First-principles data

Q: What does r²SCAN give for YPd₂Ag (#225)?
A: The Y 4d PDOS at EF (states/eV/Y atom) is 0.65, the Pd 4d PDOS at EF (states/eV/Pd atom) is 0.23 and the Ag 4d PDOS at EF (states/eV/Ag atom) is 0.065.

Task: estimate the r2SCAN+rVV10 result for La₃RhNTe (#11).
Answer: La 5d PDOS at EF (states/eV/La atom) 0.64, La 4f PDOS at EF (states/eV/La atom) 0.043, Rh 4d PDOS at EF (states/eV/Rh atom) 0.097, N 2p PDOS at EF (states/eV/N atom) 0.077, Te 5s PDOS at EF (states/eV/Te atom) 0.009 and Te 5p PDOS at EF (states/eV/Te atom) 0.11

Task: estimate the r²SCAN result for La₃Au₄Ga₄ (#71).
Answer: La 5d PDOS at EF (states/eV/La atom) 0.91, La 4f PDOS at EF (states/eV/La atom) 0.13, Au 5d PDOS at EF (states/eV/Au atom) 0.10, Ga 4s PDOS at EF (states/eV/Ga atom) 0.032 and Ga 4p PDOS at EF (states/eV/Ga atom) 0.63

Q: What does r²SCAN give for Ti3Rh2Pt (Cmmm)?
A: The Ti 3d PDOS at EF (states/eV/Ti atom) is 1.18, the Rh 4d PDOS at EF (states/eV/Rh atom) is 0.33 and the Pt 5d PDOS at EF (states/eV/Pt atom) is 0.23.

Q: What does r²SCAN give for Rh3Ir4 (I4/mmm)?
A: The Rh 4d PDOS at EF (states/eV/Rh atom) is 0.99 and the Ir 5d PDOS at EF (states/eV/Ir atom) is 0.79.

Task: estimate the r²SCAN result for La₂Pd₄AuSi₃ (#115).
Answer: La 5d PDOS at EF (states/eV/La atom) 0.75, La 4f PDOS at EF (states/eV/La atom) 0.084, Pd 4d PDOS at EF (states/eV/Pd atom) 0.28, Au 5d PDOS at EF (states/eV/Au atom) 0.15 and Si 3p PDOS at EF (states/eV/Si atom) 0.62

Task: estimate the r²SCAN result for La₆AlSi₂ (#71).
Answer: La 5d PDOS at EF (states/eV/La atom) 0.93, La 4f PDOS at EF (states/eV/La atom) 0.078, Al 3p PDOS at EF (states/eV/Al atom) 0.24 and Si 3p PDOS at EF (states/eV/Si atom) 0.15

Task: estimate the r²SCAN result for EuPtAs (I41md).
Answer: Eu 5d PDOS at EF (states/eV/Eu atom) 0.22, Eu 4f PDOS at EF (states/eV/Eu atom) 1.28, Pt 5d PDOS at EF (states/eV/Pt atom) 0.25, As 4s PDOS at EF (states/eV/As atom) 0.017 and As 4p PDOS at EF (states/eV/As atom) 0.35

Task: estimate the r²SCAN result for CoRu₃ (#187).
Answer: Co 3d PDOS at EF (states/eV/Co atom) 0.89 and Ru 4d PDOS at EF (states/eV/Ru atom) 0.69

Q: What does r²SCAN give for SrPt₂Si₂ (#129)?
A: The Sr 4d PDOS at EF (states/eV/Sr atom) is 0.40, the Pt 5d PDOS at EF (states/eV/Pt atom) is 0.29 and the Si 3p PDOS at EF (states/eV/Si atom) is 0.39.

Q: What does r²SCAN give for Y5Mg3 (P4/mmm)?
A: The Y 4d PDOS at EF (states/eV/Y atom) is 1.02.

Q: What does r²SCAN give for Sr₃Ni₂Ga₉ (#71)?
A: The Sr 4d PDOS at EF (states/eV/Sr atom) is 0.45, the Ni 3d PDOS at EF (states/eV/Ni atom) is 0.49, the Ga 4s PDOS at EF (states/eV/Ga atom) is 0.057 and the Ga 4p PDOS at EF (states/eV/Ga atom) is 0.31.

Q: What does r²SCAN give for Y₄PdPt₅ (#12)?
A: The Y 4d PDOS at EF (states/eV/Y atom) is 0.58, the Pd 4d PDOS at EF (states/eV/Pd atom) is 0.28 and the Pt 5d PDOS at EF (states/eV/Pt atom) is 0.17.

Q: What does r2SCAN+U give for Sr₃FeRhO₇ (#107)?
A: The Sr 4d PDOS at EF (states/eV/Sr atom) is 0.023, the Fe 3d PDOS at EF (states/eV/Fe atom) is 0.13, the Rh 4d PDOS at EF (states/eV/Rh atom) is 0.97 and the O 2p PDOS at EF (states/eV/O atom) is 0.18.

Q: What does r²SCAN give for V6NiPt (Pm-3)?
A: The V 3d PDOS at EF (states/eV/V atom) is 1.13, the Ni 3d PDOS at EF (states/eV/Ni atom) is 0.90 and the Pt 5d PDOS at EF (states/eV/Pt atom) is 0.27.

Task: estimate the r2SCAN+rVV10 result for La₂SnBi₆ (#12).
Answer: La 5d PDOS at EF (states/eV/La atom) 0.46, La 4f PDOS at EF (states/eV/La atom) 0.14, Sn 5s PDOS at EF (states/eV/Sn atom) 0.057, Sn 5p PDOS at EF (states/eV/Sn atom) 0.41, Bi 6s PDOS at EF (states/eV/Bi atom) 0.024 and Bi 6p PDOS at EF (states/eV/Bi atom) 0.39

Task: estimate the r²SCAN result for Y₃Pt₂Ga₉ (#71).
Answer: Y 4d PDOS at EF (states/eV/Y atom) 0.52, Pt 5d PDOS at EF (states/eV/Pt atom) 0.17, Ga 4s PDOS at EF (states/eV/Ga atom) 0.034 and Ga 4p PDOS at EF (states/eV/Ga atom) 0.16

Q: What does r²SCAN give for CeNi₂Si₂ (#139)?
A: The Ce 5d PDOS at EF (states/eV/Ce atom) is 0.50, the Ce 4f PDOS at EF (states/eV/Ce atom) is 1.20, the Ni 3d PDOS at EF (states/eV/Ni atom) is 0.64 and the Si 3p PDOS at EF (states/eV/Si atom) is 0.28.

Task: estimate the r²SCAN result for ZrTaV₂Ge₂ (#99).
Answer: Zr 4d PDOS at EF (states/eV/Zr atom) 0.50, Ta 5d PDOS at EF (states/eV/Ta atom) 0.63, V 3d PDOS at EF (states/eV/V atom) 0.56, Ge 4s PDOS at EF (states/eV/Ge atom) 0.003 and Ge 4p PDOS at EF (states/eV/Ge atom) 0.067

Task: estimate the r2SCAN+rVV10 result for Sn₆Te₃Se₂S (#12).
Answer: Sn 5s PDOS at EF (states/eV/Sn atom) 0.001, Sn 5p PDOS at EF (states/eV/Sn atom) 0.005, Te 5s PDOS at EF (states/eV/Te atom) 0.001, Te 5p PDOS at EF (states/eV/Te atom) 0.002, Se 4p PDOS at EF (states/eV/Se atom) 0.002 and S 3p PDOS at EF (states/eV/S atom) 0.001

Task: estimate the r²SCAN result for Li₂AgUSe₄ (#10).
Answer: Ag 4d PDOS at EF (states/eV/Ag atom) 0.33, U 6d PDOS at EF (states/eV/U atom) 0.10, U 5f PDOS at EF (states/eV/U atom) 1.30 and Se 4p PDOS at EF (states/eV/Se atom) 0.39

Q: What does r²SCAN give for Zr₅Co (#8)?
A: The Zr 4d PDOS at EF (states/eV/Zr atom) is 1.02 and the Co 3d PDOS at EF (states/eV/Co atom) is 0.61.

Q: What does r²SCAN give for Sc4NiZn2Ga (R-3m)?
A: The Sc 3d PDOS at EF (states/eV/Sc atom) is 0.76, the Ni 3d PDOS at EF (states/eV/Ni atom) is 0.47, the Zn 3d PDOS at EF (states/eV/Zn atom) is 0.015, the Ga 4s PDOS at EF (states/eV/Ga atom) is 0.008 and the Ga 4p PDOS at EF (states/eV/Ga atom) is 0.26.

Q: What does r²SCAN give for GdMg₃ (#225)?
A: The Gd 5d PDOS at EF (states/eV/Gd atom) is 0.83 and the Gd 4f PDOS at EF (states/eV/Gd atom) is 0.034.

Task: estimate the r²SCAN result for ZrVCo (#38).
Answer: Zr 4d PDOS at EF (states/eV/Zr atom) 0.62, V 3d PDOS at EF (states/eV/V atom) 0.84 and Co 3d PDOS at EF (states/eV/Co atom) 0.76

Task: estimate the r²SCAN result for Ca₂Cu₂Al₃ (#12).
Answer: Ca 3d PDOS at EF (states/eV/Ca atom) 0.45, Cu 3d PDOS at EF (states/eV/Cu atom) 0.094 and Al 3p PDOS at EF (states/eV/Al atom) 0.40

Q: What does r²SCAN give for Y3Mg3PtAu2 (P-62m)?
A: The Y 4d PDOS at EF (states/eV/Y atom) is 1.42, the Pt 5d PDOS at EF (states/eV/Pt atom) is 0.19 and the Au 5d PDOS at EF (states/eV/Au atom) is 0.070.

Q: What does r²SCAN give for ScPt₄In₃ (#139)?
A: The Sc 3d PDOS at EF (states/eV/Sc atom) is 0.35, the Pt 5d PDOS at EF (states/eV/Pt atom) is 0.21, the In 5s PDOS at EF (states/eV/In atom) is 0.057 and the In 5p PDOS at EF (states/eV/In atom) is 0.19.

Task: estimate the r²SCAN result for ZrTiSbP (#187).
Answer: Zr 4d PDOS at EF (states/eV/Zr atom) 0.39, Ti 3d PDOS at EF (states/eV/Ti atom) 0.68, Sb 5s PDOS at EF (states/eV/Sb atom) 0.006, Sb 5p PDOS at EF (states/eV/Sb atom) 0.045 and P 3p PDOS at EF (states/eV/P atom) 0.023

Q: What does r2SCAN+U give for quadruple perovskite DyCu₃Mn₄O₁₂?
A: The Dy 5d PDOS at EF (states/eV/Dy atom) is 0.005, the Cu 3d PDOS at EF (states/eV/Cu atom) is 0.050, the Mn 3d PDOS at EF (states/eV/Mn atom) is 0.39 and the O 2p PDOS at EF (states/eV/O atom) is 0.075.

Task: estimate the r²SCAN result for HfPd2Au (P4/mmm).
Answer: Hf 5d PDOS at EF (states/eV/Hf atom) 0.49, Pd 4d PDOS at EF (states/eV/Pd atom) 0.10 and Au 5d PDOS at EF (states/eV/Au atom) 0.041

Task: estimate the r²SCAN result for LaScGa₄ (#191).
Answer: La 5d PDOS at EF (states/eV/La atom) 0.73, La 4f PDOS at EF (states/eV/La atom) 0.14, Sc 3d PDOS at EF (states/eV/Sc atom) 1.01, Ga 4s PDOS at EF (states/eV/Ga atom) 0.045 and Ga 4p PDOS at EF (states/eV/Ga atom) 0.30